Simulation summary

When a Zn atom (bonded to 4 O; 2.61 Å from the defect) at interstitial H (charge +1; as a hydroxyl; nearest metals Ga at 2.5 Å, Zn at 2.5 Å, Zn at 2.5 Å, Zn at 2.6 Å and Ga at 3.0 Å) in a-InGaZnO4 is calculated with HSE06 on r2SCAN geometries (remark: such values missed their lab check; a learned potential made the glass), the quadrupole coupling C_Q of ⁶⁷Zn is 30.9 MHz.